When interstitial O near the interface of GeO2 on Ge(001) (1.2 Å into the Ge from interface 1, bonded to 2 Ge at charge 0, bonded to 2 Ge at charge -2) is calculated with HISS (remark: one site in one model; its rebonding leaves an atom further out short of a bond; not converged with the cell's size; its depth differs with its charge; the same calculation in HSE06 missed its lab check), the effective U for charge state -1 is -1.28 eV.

When an interstitial H defect in the near-interface region of an amorphous SiO2/monolayer MoS2 stack (0.4 Å from interface 2 on the monolayer MoS2 side, q = +1: bonded to 1 O, q = -1: bonded to 1 S) is calculated with TASK (remark: one site in one model; includes a wider rearrangement of the stack; the same calculation in HSE06 missed its lab check), the effective U for charge state 0 is 0.16 eV.

When interstitial O near the polar-face SiO2/4H-SiC interfaces, model 3 (4.6 Å into the 4H-SiC from interface 1 (4H-SiC Si face (0001) against SiO2), q=0 bonding 1 C + 1 Si, q=-2 bonding 3 Si) is calculated with HISS (remark: one site in one model; the same calculation in HSE06 missed its lab check), the effective U for charge state -1 is -1.51 eV.

When H_i near the a-La2O3/a-SiO2 interface (1.6 Å from interface 2 in a-La2O3, coordinated by 1 La and 1 O in the +1 charge state and by 4 La in the -1 charge state) is calculated with r²SCAN (remark: one site in one model; includes a wider rearrangement of the stack; the H stays a proton, with its electrons on the stack's own atoms; not converged with the cell's size; its depth differs with its charge; the same calculation in HSE06 missed its lab check), the effective U for charge state 0 is -2.63 eV.